Calculated properties

| crystal | space group | system | functional | remark | result | measured |
|---|---|---|---|---|---|---|
| trigonal CGe<sub>6</sub>Si(11-20) slab | P3m1 | d<sub>slab</sub> = 7.7 Å | DFT (PBE) | - | density of states within about 0.2 eV of the Fermi level 0.173 states/eV per atom | - |
| hcp manganese metal | - | - | DFT (r2SCAN) | - | density of states within about 0.2 eV of the Fermi level 1.331 states/eV per atom; mean Fermi velocity 3.179 10⁵ m/s | - |
| orthorhombic O<sub>4</sub>TaW(100) slab | Cmmm | d<sub>slab</sub> = 14.0 Å | DFT (PBEsol) | - | density of states within about 0.2 eV of the Fermi level 0.465 states/eV per atom | - |
| CsCl-type ruthenium monosilicide(110) slab | - | d<sub>slab</sub> = 8.3 Å | DFT (PBE) | - | density of states within about 0.2 eV of the Fermi level 0.432 states/eV per atom | - |
| Hf3WO8 | Cmmm | (100) surface, 6.8 Å film | DFT (LDA) | - | density of states within about 0.2 eV of the Fermi level 0.420 states/eV per atom | - |
| Cu2Sb-type manganese aluminum germanide(001) slab | P4/nmm | d<sub>slab</sub> = 5.8 Å | DFT (LDA) | - | density of states within about 0.2 eV of the Fermi level 0.539 states/eV per atom; spin polarisation near the Fermi level 3.46 %; largest spin moment on one atom 2.038 μB | - |
| epsilon-dititanium nitride(001) slab | - | d<sub>slab</sub> = 6.0 Å | DFT (LDA) | - | density of states within about 0.2 eV of the Fermi level 1.096 states/eV per atom | - |
| L12 scandium trialuminide | - | - | DFT (PBE) | - | density of states within about 0.2 eV of the Fermi level 0.323 states/eV per atom; mean Fermi velocity 7.292 10⁵ m/s | - |
| fcc elemental iron | - | - | PW91 | not the ground state | density of states within about 0.2 eV of the Fermi level 1.482 states/eV per atom; mean Fermi velocity 3.710 10⁵ m/s; spin polarisation near the Fermi level 21.61 %; largest spin moment on one atom 1.129 μB | ordered moment = 0.7 μB (fcc, for Fe, metastable fcc phase) |
| wilkmanite (Ni3Se4) | C2/m | (001) surface, 15.8 Å film | DFT (PBEsol) | - | density of states within about 0.2 eV of the Fermi level 0.621 states/eV per atom | - |
| ordered PtGe<sub>0.5</sub>Si<sub>0.5</sub> | - | (100) slab, ≈7-Å-thick layer, indices in the ordered crystal's lattice basis | RPBE | - | density of states within about 0.2 eV of the Fermi level 0.412 states/eV per atom | - |
| rhombohedral Cd<sub>2</sub>FN(11-20) slab | R-3m | d<sub>slab</sub> = 5.2 Å | AM05 | - | density of states within about 0.2 eV of the Fermi level 0.507 states/eV per atom | - |